Simulation summary

TaTiSe4 (tantalum titanium selenide) (space group P-3m1, trigonal); HSE06+D3(BJ) (remark: doubtful: it includes the strain energy of another functional's geometry); ΔEf: -1.07 eV atom⁻¹
AgAuGa2Te8 (silver gold gallium telluride) (space group P-1, triclinic); EV93; calculated bandgap: 0.00 eV